DFT results

Within r2SCAN+U, Zn2VO4 (space group Imma) (remark: without scattering by spins) is found to have a BTE-calculated LTC along the a axis at 300 K using r2SCAN+U of 8.67 W m-1 K-1, a b-axis κL at 300 K from the phonon BTE with r2SCAN+U of 6.08 W m-1 K-1, a c-axis lattice thermal conductivity at 300 K from the Boltzmann transport equation with r2SCAN+U of 5.78 W m-1 K-1, a phonon thermal conductivity κph in the direction where it is highest, from the Boltzmann equation with r2SCAN+U at 300 K of 8.67 W m-1 K-1 and an average lattice thermal conductivity of the isotopically pure crystal at 300 K (BTE, r2SCAN+U) of 6.90 W m-1 K-1.
MnSnGeO6 (space group P42nm) was studied in r2SCAN+U (remark: without scattering by spins), where its BTE-calculated LTC along the a axis at 300 K using r2SCAN+U equals 21.20 W m-1 K-1, its b-axis κL at 300 K from the phonon BTE with r2SCAN+U equals 21.20 W m-1 K-1, its c-axis lattice thermal conductivity at 300 K from the Boltzmann transport equation with r2SCAN+U equals 26.51 W m-1 K-1, its phonon thermal conductivity κph in the direction where it is highest, from the Boltzmann equation with r2SCAN+U at 300 K equals 26.51 W m-1 K-1 and its average lattice thermal conductivity of the isotopically pure crystal at 300 K (BTE, r2SCAN+U) equals 23.81 W m-1 K-1.
Within r2SCAN+U, MgVSiO4 (space group P4122) (remark: without scattering by spins) is found to have a BTE-calculated LTC along the a axis at 300 K using r2SCAN+U of 24.53 W m-1 K-1, a b-axis κL at 300 K from the phonon BTE with r2SCAN+U of 24.53 W m-1 K-1, a c-axis lattice thermal conductivity at 300 K from the Boltzmann transport equation with r2SCAN+U of 24.76 W m-1 K-1, a phonon thermal conductivity κph in the direction where it is highest, from the Boltzmann equation with r2SCAN+U at 300 K of 24.76 W m-1 K-1 and an average lattice thermal conductivity of the isotopically pure crystal at 300 K (BTE, r2SCAN+U) of 24.90 W m-1 K-1.
Within r2SCAN+U, Sr2Cu(PO4)2 (space group C2/m) (remark: without scattering by spins) is found to have a BTE-calculated LTC along the a axis at 300 K using r2SCAN+U of 2.98 W m-1 K-1, a b-axis κL at 300 K from the phonon BTE with r2SCAN+U of 3.20 W m-1 K-1, a c-axis lattice thermal conductivity at 300 K from the Boltzmann transport equation with r2SCAN+U of 2.46 W m-1 K-1, a phonon thermal conductivity κph in the direction where it is highest, from the Boltzmann equation with r2SCAN+U at 300 K of 3.20 W m-1 K-1 and an average lattice thermal conductivity of the isotopically pure crystal at 300 K (BTE, r2SCAN+U) of 2.89 W m-1 K-1.
Ni4VO4(PO4)F2 (space group P21) was studied in r2SCAN+U (remark: without scattering by spins), where its BTE-calculated LTC along the a axis at 300 K using r2SCAN+U equals 5.45 W m-1 K-1, its b-axis κL at 300 K from the phonon BTE with r2SCAN+U equals 4.22 W m-1 K-1, its c-axis lattice thermal conductivity at 300 K from the Boltzmann transport equation with r2SCAN+U equals 6.29 W m-1 K-1, its phonon thermal conductivity κph in the direction where it is highest, from the Boltzmann equation with r2SCAN+U at 300 K equals 6.81 W m-1 K-1 and its average lattice thermal conductivity of the isotopically pure crystal at 300 K (BTE, r2SCAN+U) equals 5.52 W m-1 K-1.
MgNiMnF6 (space group P21/c) was studied in r2SCAN+U (remark: without scattering by spins), where its BTE-calculated LTC along the a axis at 300 K using r2SCAN+U equals 5.96 W m-1 K-1, its b-axis κL at 300 K from the phonon BTE with r2SCAN+U equals 4.38 W m-1 K-1, its c-axis lattice thermal conductivity at 300 K from the Boltzmann transport equation with r2SCAN+U equals 5.73 W m-1 K-1, its phonon thermal conductivity κph in the direction where it is highest, from the Boltzmann equation with r2SCAN+U at 300 K equals 5.98 W m-1 K-1 and its average lattice thermal conductivity of the isotopically pure crystal at 300 K (BTE, r2SCAN+U) equals 5.37 W m-1 K-1.
Within r2SCAN+U, AlMoO4 (space group Cmmm) (remark: without scattering by spins) is found to have a BTE-calculated LTC along the a axis at 300 K using r2SCAN+U of 23.33 W m-1 K-1, a b-axis κL at 300 K from the phonon BTE with r2SCAN+U of 18.24 W m-1 K-1, a c-axis lattice thermal conductivity at 300 K from the Boltzmann transport equation with r2SCAN+U of 23.87 W m-1 K-1, a phonon thermal conductivity κph in the direction where it is highest, from the Boltzmann equation with r2SCAN+U at 300 K of 23.87 W m-1 K-1 and an average lattice thermal conductivity of the isotopically pure crystal at 300 K (BTE, r2SCAN+U) of 22.48 W m-1 K-1.
Within r2SCAN+U, double perovskite Ca2FeWO6 (remark: without scattering by spins) is found to have a BTE-calculated LTC along the a axis at 300 K using r2SCAN+U of 4.11 W m-1 K-1, a b-axis κL at 300 K from the phonon BTE with r2SCAN+U of 3.83 W m-1 K-1, a c-axis lattice thermal conductivity at 300 K from the Boltzmann transport equation with r2SCAN+U of 4.81 W m-1 K-1, a phonon thermal conductivity κph in the direction where it is highest, from the Boltzmann equation with r2SCAN+U at 300 K of 4.87 W m-1 K-1 and an average lattice thermal conductivity of the isotopically pure crystal at 300 K (BTE, r2SCAN+U) of 4.25 W m-1 K-1.
CoCr(BO3)2 (space group P2/c) was studied in r2SCAN+U (remark: without scattering by spins), where its BTE-calculated LTC along the a axis at 300 K using r2SCAN+U equals 39.20 W m-1 K-1, its b-axis κL at 300 K from the phonon BTE with r2SCAN+U equals 41.12 W m-1 K-1, its c-axis lattice thermal conductivity at 300 K from the Boltzmann transport equation with r2SCAN+U equals 34.81 W m-1 K-1, its phonon thermal conductivity κph in the direction where it is highest, from the Boltzmann equation with r2SCAN+U at 300 K equals 41.12 W m-1 K-1 and its average lattice thermal conductivity of the isotopically pure crystal at 300 K (BTE, r2SCAN+U) equals 38.68 W m-1 K-1.
Within r2SCAN+U, Mg4VO5 (space group C2/m) (remark: without scattering by spins) is found to have a BTE-calculated LTC along the a axis at 300 K using r2SCAN+U of 27.56 W m-1 K-1, a c-axis lattice thermal conductivity at 300 K from the Boltzmann transport equation with r2SCAN+U of 25.74 W m-1 K-1 and an average lattice thermal conductivity of the isotopically pure crystal at 300 K (BTE, r2SCAN+U) of 30.31 W m-1 K-1.
Within r2SCAN+U, BaCuO2(O2) (space group P-1) (remark: without scattering by spins) is found to have a BTE-calculated LTC along the a axis at 300 K using r2SCAN+U of 2.57 W m-1 K-1, a b-axis κL at 300 K from the phonon BTE with r2SCAN+U of 2.76 W m-1 K-1, a c-axis lattice thermal conductivity at 300 K from the Boltzmann transport equation with r2SCAN+U of 2.38 W m-1 K-1, a phonon thermal conductivity κph in the direction where it is highest, from the Boltzmann equation with r2SCAN+U at 300 K of 3.28 W m-1 K-1 and an average lattice thermal conductivity of the isotopically pure crystal at 300 K (BTE, r2SCAN+U) of 2.66 W m-1 K-1.
Ag4Mn3O8 (space group R-3m) was studied in r2SCAN+U (remark: without scattering by spins), where its BTE-calculated LTC along the a axis at 300 K using r2SCAN+U equals 11.82 W m-1 K-1, its b-axis κL at 300 K from the phonon BTE with r2SCAN+U equals 11.82 W m-1 K-1, its c-axis lattice thermal conductivity at 300 K from the Boltzmann transport equation with r2SCAN+U equals 15.97 W m-1 K-1, its phonon thermal conductivity κph in the direction where it is highest, from the Boltzmann equation with r2SCAN+U at 300 K equals 15.97 W m-1 K-1 and its average lattice thermal conductivity of the isotopically pure crystal at 300 K (BTE, r2SCAN+U) equals 13.31 W m-1 K-1.
manganese aluminate (MnAl2O4) (space group Pnma) was studied in r2SCAN+U (remark: without scattering by spins), where its BTE-calculated LTC along the a axis at 300 K using r2SCAN+U equals 9.75 W m-1 K-1, its b-axis κL at 300 K from the phonon BTE with r2SCAN+U equals 4.55 W m-1 K-1, its c-axis lattice thermal conductivity at 300 K from the Boltzmann transport equation with r2SCAN+U equals 9.45 W m-1 K-1, its phonon thermal conductivity κph in the direction where it is highest, from the Boltzmann equation with r2SCAN+U at 300 K equals 9.75 W m-1 K-1 and its average lattice thermal conductivity of the isotopically pure crystal at 300 K (BTE, r2SCAN+U) equals 7.95 W m-1 K-1.
Within r2SCAN+U, potassium cuprate(III) (KCuO2) (space group P4/mbm) is found to have a BTE-calculated LTC along the a axis at 300 K using r2SCAN+U of 3.13 W m-1 K-1, a b-axis κL at 300 K from the phonon BTE with r2SCAN+U of 3.13 W m-1 K-1, a c-axis lattice thermal conductivity at 300 K from the Boltzmann transport equation with r2SCAN+U of 31.13 W m-1 K-1, a phonon thermal conductivity κph in the direction where it is highest, from the Boltzmann equation with r2SCAN+U at 300 K of 31.13 W m-1 K-1, a thermal-conductivity-weighted median phonon mean free path Λ50 at 300 K (Boltzmann transport, r2SCAN with Hubbard U) of 12.9 nm and an average lattice thermal conductivity of the isotopically pure crystal at 300 K (BTE, r2SCAN+U) of 12.65 W m-1 K-1.
Within r2SCAN+U, Ni2(SO4)3 (space group R-3) (remark: without scattering by spins) is found to have a BTE-calculated LTC along the a axis at 300 K using r2SCAN+U of 2.38 W m-1 K-1, a b-axis κL at 300 K from the phonon BTE with r2SCAN+U of 2.38 W m-1 K-1, a c-axis lattice thermal conductivity at 300 K from the Boltzmann transport equation with r2SCAN+U of 2.08 W m-1 K-1, a phonon thermal conductivity κph in the direction where it is highest, from the Boltzmann equation with r2SCAN+U at 300 K of 2.38 W m-1 K-1 and an average lattice thermal conductivity of the isotopically pure crystal at 300 K (BTE, r2SCAN+U) of 2.29 W m-1 K-1.
Y2Cu2O5 (space group Pnma) was studied in r2SCAN+U (remark: without scattering by spins), where its BTE-calculated LTC along the a axis at 300 K using r2SCAN+U equals 6.42 W m-1 K-1, its b-axis κL at 300 K from the phonon BTE with r2SCAN+U equals 6.54 W m-1 K-1, its c-axis lattice thermal conductivity at 300 K from the Boltzmann transport equation with r2SCAN+U equals 6.59 W m-1 K-1, its phonon thermal conductivity κph in the direction where it is highest, from the Boltzmann equation with r2SCAN+U at 300 K equals 6.59 W m-1 K-1 and its average lattice thermal conductivity of the isotopically pure crystal at 300 K (BTE, r2SCAN+U) equals 6.55 W m-1 K-1.